DFT results

clean W(110) surface, Mo(CO)6 adsorbed on a full inhibitor layer of trimethoxy(phenyl)silane (bound by SiPh(OMe)3 → SiC9H13O3* + ½ H2; 1.3 per nm²), less one molecule per cell,, lateral cell area: 1.48 nm²; transition-state theory on r2SCAN+rVV10 (remark: not checked against measurements; the adsorbed molecule has taken so much charge that it has all but reacted; with estimated vibrations); Arrhenius desorption activation energy of the intact molecule at 250 °C 5.25 eV; log10(ν_des / s⁻¹) for desorption of the intact molecule at 250 °C 19.5; common logarithm of k_des in s⁻¹ for the molecularly adsorbed species leaving intact at 150 °C -43.1; common logarithm of k_des in s⁻¹ for the molecularly adsorbed species leaving intact at 250 °C -31.1; common logarithm of k_des in s⁻¹ for the molecularly adsorbed species leaving intact at 350 °C -23.0
amorphous HfO₂ with an OH density of 6.7 nm⁻², functionalized through Ru(chd)(CO)₃ → Ru(chd)(CO)₂* + CO, chd = cyclohexadiene, reaction Ru(chd)(CO)2* + H2 → Ru(chd)(CO)2(H2) (which leaves the surface), lateral cell area: 1.19 nm²; r2SCAN+rVV10 (remark: not checked against measurements; one patch of a glass that a learned potential made); activation barrier from the adsorbed state 0.54 eV; apparent barrier (transition state vs. separated reactants) 0.43 eV; reaction energy with the products still adsorbed, referenced to the separated reactants 0.02 eV; reaction energy from the separated reactants to the separated products 0.93 eV; reaction energy for desorption of the gaseous product 0.92 eV
amorphous MoO₃ slab with a surface OH density of 4.1 per nm², modeling the native oxide on molybdenum, reaction [C2H5O]* + HfCl4 → Cl* + [C2H5O]HfCl3 at a full inhibitor layer of ethanol (bound by EtOH + OH* → C2H5O* + H2O; 3.4 per nm²), lateral cell area: 1.46 nm²; HSE06-D3(BJ)//r2SCAN+rVV10 (remark: not checked against measurements; one patch of a glass that a learned potential made); reaction energy with the products still adsorbed, referenced to the separated reactants -1.01 eV; reaction energy from the separated reactants to the separated products 0.01 eV
clean Ru(0001) surface, (cyclopentadienyl)tris(dimethylamido)hafnium adsorbed on a full inhibitor layer of 1-octanethiol (bound by OctSH → C8H17S* + ½ H2; 5.7 per nm²), 1.57 nm² periodic slab, gas held at 10 Pa; transition-state theory on optB88-vdW//r2SCAN+rVV10 (remark: not checked against measurements; with estimated vibrations); base-10 logarithm of the equilibrium fractional coverage of the intact adsorbate at 250 °C, without reactions -9.2